Simulation summary

At the r²SCAN level, monoclinic B3C2La2 (P2/m) shows an average net Bader charge per La atom of 1.54 e, an average net Bader charge per B atom of 0.75 e and an average net Bader charge per C atom of -2.66 e.
At the r²SCAN level, monoclinic HO24P7Ta2Tl2 (P21/m) shows a splitting of the top two valence bands of 0.00 eV.
According to r2SCAN+U+rVV10, K2MoBr5Cl (C2) has an electron effective mass m_n* (density of states) of 2.2 m_0, an electron effective density of states (Nc) at room temperature of 8.2e+19 cm⁻³, an E(next same-spin CB) − E(lowest CB) of 1.27 eV, an effective mass of holes of 1.8 m_0, a density-of-states mass m_d* for holes of 3.1 m_0 and a 300 K effective density of valence-band states N_V of 1.4e+20 cm⁻³.
At the r²SCAN level, CoPd12Cu6 (R-3) shows an average net Bader charge per Co atom of 0.61 e, an average net Bader charge per Pd atom of -0.18 e and an average net Bader charge per Cu atom of 0.25 e.
According to r²SCAN, tetragonal CaInN (P4/nmm) (remark: metallic, and in good metals electrons carry most of the heat) has a ratio of bulk to shear moduli (K/G) of 1.56, a longitudinal speed of sound of 5.27 km/s, a transverse elastic wave velocity v_t of 3.10 km/s, an average sound velocity of 3.44 km/s, a Θ_D of 388 K and a minimum lattice thermal conductivity of 0.92 W/mK.
At the r²SCAN level, AuAsF6 (F-43m) shows a formation energy of -1.79 eV/atom.
According to r2SCAN+rVV10 shifted to the HSE06 gap, triclinic C8H8O2S2 (P-1) has a theoretical offset of the absorption onset above the band gap of 0.08 eV, an E_onset (direct absorption, α = 10/μm) of 2.32 eV, an absorption coefficient at 589 nm from direct transitions of 6.4 per μm and a theoretical maximum power conversion efficiency of a 0.5 μm thick solar cell from direct absorption of 22.2 %.
According to r²SCAN, tetragonal CaGe2MgRh (I-4m2) has an abs. cross section per particle volume (small sphere in water, 400–700 nm) of 19 μm²/μm³ and an abs. cross section per particle volume (small sphere in water, 700–1350 nm) of 9.7 μm²/μm³.
At the r²SCAN level, SrCaPdCu (Amm2) shows a zz component of the Cu electric-field-gradient tensor in its principal axis system of 4.63 ×10²¹ V/m², a η_Q(Cu) of 0.38, a modulus of the copper nuclear quadrupole coupling e²Qq/h of 24.6 MHz and a highest Cu NQR frequency of 12.6 MHz.
According to HSE, tetragonal Bi2GaLa (P4/mmm) has a theoretical band gap E_g of 0.00 eV.
According to r²SCAN, orthorhombic BiPd2Sn (Pmmn) has a formation energy of -0.39 eV/atom.
According to HSE, monoclinic C10H21Br2N3 (P21) has a theoretical band gap E_g of 5.22 eV.
At the r2SCAN+rVV10 level, orthorhombic AlGaRb2Te4 (Fddd) shows a 5s orbital population per Te atom (occupied states) of 1.7, a centre of gravity of the occupied Te 5s states with respect to the top of the valence band of -10.32 eV, a 5p orbital population per Te atom (occupied states) of 4.6 and a centre of gravity of the occupied Te 5p states with respect to the top of the valence band of -1.74 eV.
At the r2SCAN+U level, triclinic MnNb3O24P6 (P1) shows a 2p orbital population per O atom (occupied states) of 5.0 and a centre of gravity of the occupied O 2p states with respect to the top of the valence band of -3.99 eV.
At the r²SCAN level, tetragonal GaO6PdRh (P42nm) shows a formation energy of -1.00 eV/atom.
According to r2SCAN+U, tetragonal F6K2NiRh (I4/mmm) has a zz component of the K electric-field-gradient tensor in its principal axis system of 0.43 ×10²¹ V/m², a η_Q(K) of 0.00, a modulus of the potassium nuclear quadrupole coupling e²Qq/h of 0.627 MHz, a highest K NQR frequency of 0.314 MHz, a zz component of the Ni electric-field-gradient tensor in its principal axis system of -4.65 ×10²¹ V/m² and a η_Q(Ni) of 0.00.
According to r²SCAN, monoclinic As4HfPd4Zr2 (Pm) has a compression modulus of 136 GPa.
At the r²SCAN level, ScRhIn (Pnma) shows a real part ε_1 of the complex permittivity for 633 nm light of 1.9 and an ε″(633 nm) of 24.
According to r²SCAN, trigonal Cu2P2U (P-3m1) has a bare plasma frequency ω_pl of 1.98 eV, an rms band velocity at the Fermi level of 3.01 ×10⁵ m/s, a resistivity–mean free path product (ρλ) of 38.3 ×10⁻¹⁶ Ω m², a minimum plasma frequency of 0.31 eV, a largest principal plasma frequency of 2.42 eV and a product of resistivity and electron mean free path along the most favourable axis of 25.7 ×10⁻¹⁶ Ω m².
According to r2SCAN+rVV10, Y5Pd2Te2 (Cmce) has a density of states at the Fermi level with spin-orbit coupling of 0.84 per eV per atom.
At the r²SCAN level, orthorhombic Al2MgPd (Cmcm) shows an abs. cross section per particle volume (small sphere in water, 400–700 nm) of 18 μm²/μm³ and an abs. cross section per particle volume (small sphere in water, 700–1350 nm) of 3.7 μm²/μm³.
According to r²SCAN, tetragonal Hf2N2Ni (I4/mmm) has a compression modulus of 258 GPa.
According to r²SCAN, cubic CrMnVW (F-43m) has a compression modulus of 195 GPa.
At the r²SCAN level, orthorhombic B3RhW3 (Cmcm) shows a modulus of rigidity (G) of 185 GPa, a modulus of elasticity of 470 GPa, a transverse contraction ratio of 0.27, a density ρ of 14.9 g cm⁻³, a hydrostatic bulk modulus of 344 GPa and a universal anisotropy of 0.27.
According to r2SCAN+rVV10, Y5PTe4 (I4/mmm) has a ⟨V_Bader⟩(Y) of 17.1 Å3, a ⟨V_Bader⟩(P) of 34.1 Å3 and a ⟨V_Bader⟩(Te) of 39.4 Å3.
At the r2SCAN+U level, monoclinic Co3Cs2F12Sr (C2/m) shows a depth of the other spin channel's band edge below the valence band maximum of 0.80 eV and a width of the fully spin-polarized energy window above the CBM of 0.03 eV.
According to r2SCAN+U, Ce2U3O10 (P-1) has a worst-axis ρ_0λ of 680 ×10⁻¹⁶ Ω m² and a spin polarization of the current of 100 %.
According to r²SCAN, orthorhombic B2Mn2Si (Cmmm) has a second-order elastic constant C11 of 387 GPa, a second-order elastic constant C12 of 125 GPa, a second-order elastic constant C13 of 94.0 GPa, a second-order elastic constant C22 of 484 GPa, a second-order elastic constant C23 of 94.2 GPa and a second-order elastic constant C33 of 204 GPa.
According to r²SCAN, tetragonal Co2NiSi (I-4m2) has a 3d orbital population per Co atom (occupied states) of 7.9, an occupied Co 3d band center relative to the Fermi level of -2.42 eV, a 3d orbital population per Ni atom (occupied states) of 8.9, an occupied Ni 3d band center relative to the Fermi level of -2.49 eV, a 3p orbital population per Si atom (occupied states) of 3.2 and an occupied Si 3p band center relative to the Fermi level of -5.07 eV.
At the r2SCAN+U+rVV10 level, trigonal Br9Mn2PbRb3 (P-3m1) shows a V/N of 33.3 Å³/atom.
According to r2SCAN+U, monoclinic Cl5RbU (C2/c) has a magnetic moment per atom of 0.00 μ_B/atom.
According to r²SCAN, tetragonal PtTi2V (P4/mmm) has a density of states at the Fermi level with spin-orbit coupling of 0.69 per eV per atom and a spin-orbit-corrected cohesive energy E_coh of 5.35 eV/atom.